Computed values

crystal  space group  system  functional  remark  net magnetic moment μ [μB per atom]  measured
intermetallic Cr3CoAl4  P4/mmm, tetragonal  -  GGA-PBEsol  -  0.95  -
CrInTe4  P2/m  -4.5% uniaxial strain along [010], other dimensions held  HSE  -  0.00  -
BiVF6 (bismuth vanadium fluoride)  R-3, rhombohedral  -  r²SCAN  doubtful: it relaxed to a cell whose proportions differ from the given one's by over 8%  0.25  -
MnGe (manganese germanide)  P6/mmm, hexagonal  AFM stacking of FM (0001) layers  r²SCAN+rVV10  -  0.00  MnGe (B20, P213): saturation moment per atom 0.95 μB (in a saturating field, 5 K, approximate; field-induced technical saturation above about 13 T, helimagnet, magnetization curves)
intermetallic Zr2FeIn3  P6_3/mmc, hexagonal  same cell size and shape as Zr2FeAl3  optB86b-vdW  -  0.14  -
Ag2MoBr6 (silver molybdenum bromide)  R-3, rhombohedral  +0.5% [11-20] uniaxial strain  DFT-LDA  -  0.22  -
YFe2S6  P-31m  -  HSEsol  -  0.11  -
Cr2O3 (chromium oxide)  Immm, orthorhombic  120° spiral magnetic order  HISS  -  0.00  -
CrMnSb2O8  Cmmm  -  HSE  -  0.58  -
intermetallic Fe3CoPt2Ni2  Pmmm, orthorhombic  -  r²SCAN  -  1.62  -
Mn2Rh3Ge  P-3m1  at 9 GPa  rVV10  -  1.49  -
PbRhF6 (lead rhodium fluoride)  R-3m, rhombohedral  -  HSE  -  0.12  -
intermetallic Mn4Pd4Pt5  I4/m, tetragonal  -  GGA-PBEsol  -  1.31  -
WNb2Cr2N5 (tungsten niobium chromium nitride)  Imm2, orthorhombic  -  HSE12  -  0.47  -
intermetallic FePd2  Pnma, orthorhombic  -  r²SCAN-L  -  1.27  -
S2 Se6 V1 Zr3  P3m1, trigonal  -  r²SCAN+rVV10  -  0.09  -